Simulation summary

We ran r2SCAN on SrLaGa4 (space group Immm) and found that its plasma energy is 2.52 eV, its Fermi-surface rms average of vF is 3.87 ×10⁵ m/s, its product of electrical resistivity ρ and carrier mean free path λ is 32.6 ×10⁻¹⁶ Ω m², its lowest plasma frequency ωp is 1.74 eV, its largest intraband plasma frequency is 3.08 eV and its electrical resistivity times electron mean free path (ρ·λ) for transport along the best axis is 23.6 ×10⁻¹⁶ Ω m².
We ran r2SCAN on MgSc6S8 (space group #225) and found that its R(450 nm) is 12 %, its R(550 nm) is 2 %, its R(633 nm) is 32 % and its R(650 nm) is 39 %.
When La2(CN2)3 (space group #167) is calculated with r2SCAN, the Bader partial charge averaged over La sites is 2.19 e, the Bader partial charge averaged over C sites is 1.78 e and the Bader partial charge averaged over N sites is -1.62 e.
When SrScSn (space group #129) is calculated with r2SCAN, the ε2^inter(0.5 eV) is 9.6, the ε2^inter(0.75 eV) is 9.2, the ε2^inter(1 eV) is 8.9, the ε2^inter(1.25 eV) is 7.5, the ε2^inter(1.5 eV) is 12 and the ε2^inter(2 eV) is 15.
When KYPdCl6 (space group #149) is calculated with r²SCAN+rVV10 shifted to the HSE06 gap, the no(589 nm) is 1.83 and the index of refraction for c-polarized light (589 nm) is 1.79.
We ran r2SCAN on NaBeH3 (space group #14) and found that its V/N is 11 Å³/atom.
When LaCuMgTe3 (space group #11) is calculated with r²SCAN+rVV10, the bulk elastic modulus is 47 GPa.
We ran r²SCAN+rVV10 shifted to the HSE06 gap on Rb3CeHo3Se8 (space group R-3m) (remark: 4f levels left out) and found that its calculated E_onset − Eg is 0.42 eV, its optical absorption edge at 10 μm⁻¹ (direct transitions only) is 2.57 eV, its direct absorption coefficient at 589 nm is 0.16 per μm and its photovoltaic efficiency limit of a 0.5 μm film from direct optical transitions is 14.3 %.
We ran r²SCAN+rVV10 on K4GeSiSe6 (space group #1) and found that its occupation n_4p per Se atom is 4.8 and its occupied Se 4p band center relative to the valence band maximum is -1.49 eV.
When CrCoRh2 (space group #139) is calculated with r2SCAN, the 3d-projected local density of states at the Fermi level per eV per chromium atom is 0.67, the 3d-projected local density of states at the Fermi level per eV per cobalt atom is 0.68 and the 4d-projected local density of states at the Fermi level per eV per rhodium atom is 0.55.
We ran r²SCAN+rVV10 on C13H8N2O5 (space group #2) and found that its occupation n_2p per C atom is 2.8, its occupied C 2p band center relative to the valence band maximum is -4.44 eV, its occupation n_1s per H atom is 0.7, its occupied H 1s band center relative to the valence band maximum is -5.34 eV, its occupation n_2p per O atom is 4.4 and its occupied O 2p band center relative to the valence band maximum is -3.07 eV.
We ran r2SCAN on C8H24AlGe2P (space group #2) and found that its r2SCAN-calculated gap in the absence of spin-orbit effects is 4.20 eV.
When C22H30MgO10 (space group #2) is calculated with HSE06, the calculated bandgap is 4.5 eV.
When La6PdZn (space group #139) is calculated with r2SCAN, the minimum lanthanum–palladium bond distance d_min is 3.22 Å, the minimum lanthanum–zinc bond distance d_min is 3.22 Å and the nearest-neighbour spacing d(La–La) is 3.60 Å.
We ran r2SCAN on V3WAl (space group #2) and found that its DOS at the Fermi level (SOC included) is 0.81 per eV per atom and its cohesive energy per atom with spin-orbit coupling (SOC) is 5.14 eV atom⁻¹.
We ran r²SCAN+SOC on Ca2BiIrO8 (space group #65) and found that its spin-orbit-induced spin splitting in the valence band is 0.00 meV, its linear-in-k valence-band spin-splitting parameter is 0.00 eV Å, its conduction band spin-splitting energy is 0.00 meV and its spin-splitting coefficient α for conduction electrons is 0.00 eV Å.